Task: estimate the rev-vdW-DF2 result for the dissociation of Al(CH3)3* into Al(CH3)2* and CH3* on the Al/Ni-terminated NiAl(110) surface precovered with 22.4 Ni atoms per nm² (cell cross-section 0.94 nm^2) (remark: this method missed its lab check on clean surfaces' barriers; the surface itself rearranges).
Answer: saddle-point energy with respect to the gaseous reactant -2.12 eV and coverage-induced shift of the transition-state energy from its clean-surface value, both relative to the gas phase -1.33 eV

Task: estimate the HSE06 ΔSCF on r2SCAN geometries result for an O atom (neighbours Ga at 1.84 Å (which has 4 O), In at 2.15 Å (6 O), In at 2.18 Å (4 O); 3.61 Å from the defect) at an O vacancy holding one H (charge -1; as H on metal; the missing O was bonded to 2 In and 1 Ga; nearest metals In at 1.8 Å, Ga at 2.1 Å, In at 2.4 Å, In at 3.5 Å and Ga at 3.5 Å) in amorphous InGaZnO4 quenched at 270 K/ps (remark: not checked against measurements; a learned potential made the glass; it may ionize in a larger cell; metals trap two of the electrons, and in HSE06 such forms are almost never as stable as charge +1; without the cell's charged background, about 0.2 eV higher per unit of positive charge).
Answer: ΔBE(O 1s) relative to the O mean in the defect-free film -0.77 eV

Task: estimate the CCSD(T)//ωB97X-D3(BJ) result for the gas-phase dissociative ionization e⁻ + HfMeCl → HfCl⁺ + CH3 + 2 e⁻ (remark: not checked against measurements; spin-contaminated).
Answer: thermochemical threshold Eth(0 K) 10.06 eV

Task: estimate the transition-state theory on r2SCAN+rVV10 result for the reaction O-H* + Ru(PhEt)(Et-chd) → O-Ru(PhEt)(Et-chd·H)* (Ru(PhEt)(Et-chd) = (1-ethyl-1,4-cyclohexadiene)(ethylbenzene)ruthenium) at a full inhibitor layer of butylphosphonic acid (bound by BuPO3H2 + OH* → PC4H10O3* + H2O; 3.4 per nm²) on a-SiO2 with an OH site density of 4.1 sites/nm² (1.45 nm² supercell, gas pressure 10 Pa) (remark: not checked against measurements; a structure isn't fully relaxed; from a constrained structure, not a true saddle; one patch of a glass that a learned potential made; the final products' energy is unknown; the slab has a lower form; with estimated vibrations).
Answer: log10 of the net turnover frequency in s⁻¹ at 150 °C, neglecting competing reactions -70.8, log10 of the net turnover frequency in s⁻¹ at 250 °C, neglecting competing reactions -57.7 and log10 of the net turnover frequency in s⁻¹ at 350 °C, neglecting competing reactions -48.8

Q: What does rev-vdW-DF2//r2SCAN+rVV10 give for CO on 1L h-BN, free-standing (coverage 0.74 × 10¹⁴ cm⁻², molecular state) (remark: not checked against measurements)?
A: The adsorption energy (negative if bound) is -0.11 eV.

Task: estimate the r2SCAN result for a vacant lithium site (Va_Li) in LiAl (Fd-3m, No. 227).
Answer: relaxation volume in a 256-site supercell -5.6 Å³ and shortest vacancy–Li distance 2.49 Å

Q: What does HSE06 give for Sr2Pd3P3 (Immm, No. 71) (crystal structure from r²SCAN, cell edges a, b, c in order of increasing length)?
A: The ballistic-limit conductance per cross-sectional area, current crossing the (001) plane is 0.126 ×10¹⁵ S/m², the ballistic-limit conductance per cross-sectional area, current crossing the (100) plane is 0.298 ×10¹⁵ S/m², the ballistic-limit conductance per cross-sectional area, current crossing the (010) plane is 0.285 ×10¹⁵ S/m², the ballistic-limit conductance per cross-sectional area, current crossing the (110) plane is 0.317 ×10¹⁵ S/m², the ballistic-limit conductance per cross-sectional area, current crossing the (101) plane is 0.297 ×10¹⁵ S/m² and the ballistic-limit conductance per cross-sectional area, current crossing the (011) plane is 0.284 ×10¹⁵ S/m².

Task: estimate the ωB97M-V/SMD//B3LYP-D4 result for aqueous acid attack by H3O⁺ on cluster-modeled SiO2 (Si(OSiH3)(OH)F-OSiH3) with hydrolytic Si-O bond rupture (explicit solvation by 3 further H2O, 1 mol dm⁻³ etchant, by an associative mechanism) (remark: this method missed its lab check; probably too high, as the hydronium must stay beside the bond).
Answer: product complex (PC) electronic energy relative to infinitely separated reactants -23.4 kJ/mol

Task: estimate the rev-vdW-DF2 result for tetragonal WSi2(112) slab with Si termination and a CO adsorbate layer (cell cross-section 1.24 nm^2) (remark: the surface itself rearranges; at best metastable in rev-vdW-DF2).
Answer: work function Φ at 8.0 nm⁻² 5.59 eV, average net Bader charge on each adsorbate at 8.0 nm^-2 -0.59 e, work function Φ at 12.1 nm⁻² 5.55 eV and average net Bader charge on each adsorbate at 12.1 nm^-2 -0.92 e

Q: What does HSE06 give for zirconium-doped wurtzite Al0.75Sc0.25N (18.8% of the cation sites) with 6.25% compensating cation vacancies (zero pressure, one Al24Sc12Zr9N48 SQS) (remark: this method missed its lab check)?
A: The calculated energy band gap (counting any defect levels) is 3.0 eV.

Q: What does harmonic transition-state theory on RPBE//rev-vdW-DF2 give for the breakup of surface-bound SiClI3 into surface-bound SiI3 and Cl fragments on (021)-oriented, Si-terminated C49 TiSi2 (crystal axes chosen so that a < c < b) (remark: the path may rise further; only an estimate, as no saddle converged; further bonds break past the saddle)?
A: The log10 of the reactive sticking probability at 300 °C is -11.9.

Q: What does r2SCAN+rVV10//rev-vdW-DF2 give for the CCC(CH2)CO* fragmentation step giving CH2CCC* + CO* on an Ru(10-15) slab (remark: the same calculation in rev-vdW-DF2 missed its lab check)?
A: The energy barrier for the surface reaction from the adsorbed initial state is 1.02 eV.

Task: estimate the r2SCAN + T-matrix and Boltzmann transport result for an arsenic-for-silicon substitution (As_Si) in zinc-blende SiC ([defect] = 1×10²⁰ cm⁻³, q = +1, ignoring scattering from mobile carriers) (remark: this method missed its lab check on dopants that give free carriers).
Answer: average phonon-defect scattering rate at 2 THz due to the mass difference only 0.21 ns⁻¹, average phonon-defect scattering rate at 3 THz due to the mass difference only 1.4 ns⁻¹, average phonon-defect scattering rate at 4 THz due to the mass difference only 6.4 ns⁻¹, average phonon-defect scattering rate at 6 THz due to the mass difference only 120 ns⁻¹, average phonon-defect scattering rate at 8 THz due to the mass difference only 120 ns⁻¹ and average phonon-defect scattering rate at 12 THz due to the mass difference only 51 ns⁻¹

Task: estimate the r2SCAN-D4//ωB97X-D3(BJ) result for the gas-phase ion-pair formation e⁻ + Si(NMe2)3(OiPr) → Si(NMe2)2(OiPr)⁺ + NMe2⁻ + e⁻ (remark: not checked against measurements).
Answer: thermochemical threshold Eth(0 K) 8.77 eV

Task: estimate the DD-PBE0 + transition-state theory with r2SCAN prefactors result for O-vacancy defect in a-In-Ga-Zn-O of metal composition In:Ga:Zn = 1:4:1 (atomic) (structure 6, 174 atoms per cell) (remark: a learned potential made the glass; not checked against measurements; the highest saddle's energy is only estimated).
Answer: log10 defect diffusivity (cm²/s), 100 °C, EF at conduction band minimum, trapping at q = 0 -45.0, log10 defect diffusivity (cm²/s), 200 °C, EF at conduction band minimum, trapping at q = 0 -35.8, log10 defect diffusivity (cm²/s), 300 °C, EF at conduction band minimum, trapping at q = 0 -29.8 and log10 defect diffusivity (cm²/s), 400 °C, EF at conduction band minimum, trapping at q = 0 -25.6

Q: What does ωB97X-D3(BJ) give for gaseous RuClBr2⁻ (quintet, anion of: dibromochlororuthenium)?
A: The r(Ru-Cl) is 2.333 Å, the center-to-ligand Ru-Br separation is 2.471 Å, the θ_Br-Ru-Br is 119 degrees, the smallest Br–Ru–Cl valence angle is 120 degrees and the largest angle subtended at Ru by Br and Cl is 121 degrees.